DFT results

GaS (R-3m), +2.4% uniaxial strain along [11-20], other dimensions held; HSE06+D3; mean electron effective mass: 0.22 m_e
ScMnCl5 (C2/c); HISS (remark: doubtful); mean electron effective mass: 2.03 m_e
SrInAlF6 (P312); DFT (PBEsol); mean electron effective mass: 0.89 m_e
NaBa2O6Cl (Fm-3m); rSCAN; mean electron effective mass: 0.55 m_e
CuH4WNTe4 (I-4); r2SCAN+D3(BJ) (remark: doubtful); mean electron effective mass: 0.78 m_e
rhombohedral BiAlO3 (R3c), -1% biaxial strain in the (10-10) plane; r2SCAN meta-GGA; mean electron effective mass: 0.37 m_e
InAl5As3P3 (P3m1), -0.75% uniaxial strain along [11-20]; DFT (PBEsol) (remark: doubtful); mean electron effective mass: 0.33 m_e
gallium aluminum arsenide (GaAl4As5) (I-4m2, no. 119), +2% uniaxial strain along [110]; DFT (PBEsol) (remark: doubtful); mean electron effective mass: 0.16 m_e
Ca3NP2Y (Immm, no. 71), +1.5% uniaxial strain along [001]; DFT (PBEsol); mean electron effective mass: 0.24 m_e
monoclinic Cu2SiS3 (Cc), at 2.5 GPa; r2SCAN meta-GGA; mean electron effective mass: 0.29 m_e
aluminum copper silver oxide (Al2CuAgO4) (P-6m2, no. 187); DFT (PBEsol); mean electron effective mass: 0.70 m_e
Mo2Se3Te5W2 (Cm, no. 8), at 8 GPa; mTASK (remark: doubtful); mean electron effective mass: 0.41 m_e
Cu2Ga2S3Te (C2, no. 5); DFT-LDA; mean electron effective mass: 0.12 m_e
C2H6N4Se2 (P21/c, no. 14), at 3 GPa; r2SCAN+D3(BJ)-ATM; mean electron effective mass: 2.26 m_e
periodobenzene (P21/c, no. 14); r2SCAN+D4+SOC; mean electron effective mass: 0.69 m_e
lithium manganese chloride (Li2MnCl4) (I-42m, no. 121); DFT-LDA (remark: doubtful); mean electron effective mass: 3.98 m_e
hafnium titanate (P-421m, no. 113); DFT (PBEsol) (remark: doubtful); mean electron effective mass: 3.67 m_e
Hg3STe2 (C2, no. 5), C2 order with 48% unlike pairs; MS0; mean electron effective mass: 0.62 m_e
GaBr2I (C2/m), on the lattice of ScBr2I; DFT-LDA; mean electron effective mass: 0.35 m_e
AsSeF (P63mc); TASK; mean electron effective mass: 0.23 m_e
Ba3ZrTi2O9 (Pmm2), +1% biaxial strain in the (010) plane; DFT (PBEsol); mean electron effective mass: 0.73 m_e
indium gallium aluminum phosphide (In2GaAl2P5) (I-4m2, no. 119); HSE06 hybrid DFT (remark: doubtful); mean electron effective mass: 0.34 m_e
carbon diselenide (Pa-3, no. 205); rVV10; mean electron effective mass: 1.66 m_e
gallium titanium oxide (Ga4TiO8) (C2/m, no. 12), at 4 GPa; DFT (PBEsol); mean electron effective mass: 0.93 m_e
As2CsMg4Sb (P4/mmm, no. 123); DFT (PBEsol) (remark: doubtful); mean electron effective mass: 0.18 m_e
C3H3BrN2O3 (P21/m, no. 11), -0.5% biaxial strain in the (001) plane; rVV10; mean electron effective mass: 4.06 m_e
Sc4As2Se3 (C2/m); r2SCAN meta-GGA; mean electron effective mass: 0.52 m_e
C16H22Br6F2As2Sn (P-1); rVV10; mean electron effective mass: 1.59 m_e
C2H8IN (C2/m), at 1.5 GPa; r2SCAN+D3(BJ); mean electron effective mass: 0.79 m_e
Li5O5Sb (C2/m, no. 12); DFT (PBEsol); mean electron effective mass: 0.54 m_e
CdMg3N2O (P4/mmm, no. 123); HSE06 hybrid DFT; mean electron effective mass: 0.37 m_e
indium gallium aluminum phosphide (In3Ga2AlP6) (Pm, no. 6), +4.5% shear strain between [010] and [100]; r2SCAN meta-GGA (remark: doubtful); mean electron effective mass: 0.13 m_e